Formula & Case & Method & Remark & Stable charge with the Fermi level at the VBM of 4H-SiC [e] & Stable charge with the Fermi level at the CBM of 4H-SiC [e] \\
\hline
carbon substituting for silicon with added hydrogen close to the interface of SiO$_{2}$ with the (0001) and (000-1) faces of 4H-SiC & 5.8 Å into the 4H-SiC from interface 1, the Si face, (0001), of 4H-SiC against SiO2 & HISS & one site in one model; shallow levels aren't counted; the passivant doesn't stay bonded at the defect & 1 & -1 \\
H at an interstitial site near the interface between (0001)-oriented 4H-SiC and its Al$_{2}$O$_{3}$ overlayer & 4.9 Å into the amorphous Al2O3 from interface 1, the Si face, (0001), of 4H-SiC against Al2O3, bonded to 1 O at charge +1, bonded to 2 Al at charge -1 & TASK & one site in one model; shallow levels aren't counted; its depth differs with its charge & 1 & -1 \\